Within r²SCAN+rVV10, Be-doped m-ZrO₂ (P21/c), 3.12 cat% Be, with 1.56% compensating O vacancies (clamped to the polar phase's (001) plane at -2% biaxial strain, in its own lowest orientation, one quasi-random Zr31BeO63 cell) is found to have a mean Bader charge on Be atoms of 1.76 e, a mean Bader charge on Zr atoms of 2.67 e and a mean Bader charge on O atoms of -1.34 e.
monoclinic (P21/c) Hf0.5Zr0.5O2 with Be on 3.12% of the cation sites and compensating vacancies on 1.56% of the O sites (clamped to the polar phase's (001) plane at -2% biaxial strain, in its own lowest orientation, one quasi-random Zr16Hf15BeO63 cell) was studied in r²SCAN+rVV10, where its mean Bader charge on Be atoms equals 1.76 e, its mean Bader charge on Hf atoms equals 2.71 e, its mean Bader charge on Zr atoms equals 2.67 e and its mean Bader charge on O atoms equals -1.35 e.